Ag6SnZn (#38)
functional: r2SCAN meta-GGA
interband ε_2 at 3 eV: 5.3
interband ε_2 at 5 eV: 3.4

SnTa (#198)
functional: r2SCAN meta-GGA
interband ε_2 at 0.5 eV: 49
interband ε_2 at 0.75 eV: 27
interband ε_2 at 1 eV: 25
interband ε_2 at 1.25 eV: 23
interband ε_2 at 1.5 eV: 21
interband ε_2 at 2 eV: 18

LaCoAl6 (P4/mmm)
functional: r2SCAN meta-GGA
interband ε_2 at 3 eV: 16
interband ε_2 at 5 eV: 8.4

C2GeMo4Sn (#187)
functional: r2SCAN meta-GGA
interband ε_2 at 0.5 eV: 100
interband ε_2 at 0.75 eV: 54
interband ε_2 at 1 eV: 34
interband ε_2 at 1.25 eV: 28
interband ε_2 at 1.5 eV: 36
interband ε_2 at 2 eV: 21

Ag4LaMgZn2 (#166)
functional: r2SCAN meta-GGA
interband ε_2 at 3 eV: 7.3
interband ε_2 at 5 eV: 4.9

AgZn8Ga6 (R-3)
functional: r2SCAN meta-GGA
interband ε_2 at 3 eV: 8.7
interband ε_2 at 5 eV: 2.0

HfIrMgPt (#216)
functional: r2SCAN meta-GGA
interband ε_2 at 0.5 eV: 106
interband ε_2 at 0.75 eV: 60
interband ε_2 at 1 eV: 24
interband ε_2 at 1.25 eV: 13
interband ε_2 at 1.5 eV: 11
interband ε_2 at 2 eV: 6.7

AgBaGe (#51)
functional: r2SCAN meta-GGA
interband ε_2 at 3 eV: 11
interband ε_2 at 5 eV: 5.1

Al2LaPd5 (#71)
functional: r2SCAN meta-GGA
interband ε_2 at 3 eV: 11
interband ε_2 at 5 eV: 5.2

La2Pd21Si6 (#225)
functional: r2SCAN meta-GGA
interband ε_2 at 0.5 eV: 46
interband ε_2 at 0.75 eV: 40
interband ε_2 at 1 eV: 26
interband ε_2 at 1.25 eV: 32
interband ε_2 at 1.5 eV: 31
interband ε_2 at 2 eV: 23

Al6TiZn (#123)
functional: r2SCAN meta-GGA
interband ε_2 at 0.5 eV: 122
interband ε_2 at 0.75 eV: 63
interband ε_2 at 1 eV: 61
interband ε_2 at 1.25 eV: 71
interband ε_2 at 1.5 eV: 61
interband ε_2 at 2 eV: 42

Ga3Rh2Zr2 (#12)
functional: r2SCAN meta-GGA
interband ε_2 at 0.5 eV: 37
interband ε_2 at 0.75 eV: 28
interband ε_2 at 1 eV: 27
interband ε_2 at 1.25 eV: 27
interband ε_2 at 1.5 eV: 28
interband ε_2 at 2 eV: 17

Al2MnPd (#123)
functional: r2SCAN meta-GGA
interband ε_2 at 0.5 eV: 11
interband ε_2 at 0.75 eV: 6.2
interband ε_2 at 1 eV: 9.0
interband ε_2 at 1.25 eV: 14
interband ε_2 at 1.5 eV: 11
interband ε_2 at 2 eV: 8.0

Cu5Pt6Si (#71)
functional: r2SCAN meta-GGA
interband ε_2 at 0.5 eV: 43
interband ε_2 at 0.75 eV: 32
interband ε_2 at 1 eV: 26
interband ε_2 at 1.25 eV: 22
interband ε_2 at 1.5 eV: 20
interband ε_2 at 2 eV: 20

copper palladium nitride (PdCu3N) (#221)
functional: r2SCAN meta-GGA
interband ε_2 at 3 eV: 16
interband ε_2 at 5 eV: 8.3

Nb2RhTi5 (#42)
functional: r2SCAN meta-GGA
interband ε_2 at 3 eV: 17
interband ε_2 at 5 eV: 8.9

CuRhTi4 (#65)
functional: r2SCAN meta-GGA
interband ε_2 at 3 eV: 11
interband ε_2 at 5 eV: 9.4

PdRhZr2 (#26)
functional: r2SCAN meta-GGA
interband ε_2 at 0.5 eV: 71
interband ε_2 at 0.75 eV: 48
interband ε_2 at 1 eV: 34
interband ε_2 at 1.25 eV: 26
interband ε_2 at 1.5 eV: 24
interband ε_2 at 2 eV: 20

Ru2TiV (#123)
functional: r2SCAN meta-GGA
interband ε_2 at 3 eV: 28
interband ε_2 at 5 eV: 15

Ga5Sn4 (#139)
functional: r2SCAN meta-GGA
interband ε_2 at 3 eV: 7.1
interband ε_2 at 5 eV: 1.4

FeHfTa (#107)
functional: r2SCAN meta-GGA
interband ε_2 at 0.5 eV: 43
interband ε_2 at 0.75 eV: 34
interband ε_2 at 1 eV: 30
interband ε_2 at 1.25 eV: 28
interband ε_2 at 1.5 eV: 28
interband ε_2 at 2 eV: 28

Li3ZnGa (P21/m)
functional: r2SCAN meta-GGA
interband ε_2 at 3 eV: 12
interband ε_2 at 5 eV: 4.4

CrGaRhTi (#216)
functional: r2SCAN meta-GGA
interband ε_2 at 0.5 eV: 16
interband ε_2 at 0.75 eV: 16
interband ε_2 at 1 eV: 10
interband ε_2 at 1.25 eV: 8.1
interband ε_2 at 1.5 eV: 7.2
interband ε_2 at 2 eV: 26

PPd6Y2 (#225)
functional: r2SCAN meta-GGA
interband ε_2 at 0.5 eV: 62
interband ε_2 at 0.75 eV: 79
interband ε_2 at 1 eV: 30
interband ε_2 at 1.25 eV: 20
interband ε_2 at 1.5 eV: 9.5
interband ε_2 at 2 eV: 8.1

AuHfIrZn (#119)
functional: r2SCAN meta-GGA
interband ε_2 at 0.5 eV: 59
interband ε_2 at 0.75 eV: 45
interband ε_2 at 1 eV: 40
interband ε_2 at 1.25 eV: 34
interband ε_2 at 1.5 eV: 32
interband ε_2 at 2 eV: 25

CuPd2Si4 (#166)
functional: r2SCAN meta-GGA
interband ε_2 at 0.5 eV: 48
interband ε_2 at 0.75 eV: 49
interband ε_2 at 1 eV: 34
interband ε_2 at 1.25 eV: 22
interband ε_2 at 1.5 eV: 18
interband ε_2 at 2 eV: 17

Cu2HgSe3SnTe (#8)
functional: r²SCAN+rVV10
interband ε_2 at 0.5 eV: 5.4
interband ε_2 at 0.75 eV: 5.6
interband ε_2 at 1 eV: 6.7
interband ε_2 at 1.25 eV: 9.3
interband ε_2 at 1.5 eV: 10
interband ε_2 at 2 eV: 6.4

Ga2Nb5Sb (#140)
functional: r2SCAN meta-GGA
interband ε_2 at 0.5 eV: 73
interband ε_2 at 0.75 eV: 50
interband ε_2 at 1 eV: 37
interband ε_2 at 1.25 eV: 31
interband ε_2 at 1.5 eV: 24
interband ε_2 at 2 eV: 20

Al4Ce (#139)
functional: r2SCAN meta-GGA
interband ε_2 at 3 eV: 19
interband ε_2 at 5 eV: 6.9

Cu3ScZr (#12)
functional: r2SCAN meta-GGA
interband ε_2 at 3 eV: 14
interband ε_2 at 5 eV: 7.4

CuNi5Sc6 (#65)
functional: r2SCAN meta-GGA
interband ε_2 at 0.5 eV: 20
interband ε_2 at 0.75 eV: 14
interband ε_2 at 1 eV: 14
interband ε_2 at 1.25 eV: 9.0
interband ε_2 at 1.5 eV: 6.2
interband ε_2 at 2 eV: 6.5

Co2Al2Ge (P-3m1)
functional: r2SCAN meta-GGA
interband ε_2 at 0.5 eV: 37
interband ε_2 at 0.75 eV: 21
interband ε_2 at 1 eV: 10
interband ε_2 at 1.25 eV: 15
interband ε_2 at 1.5 eV: 15
interband ε_2 at 2 eV: 13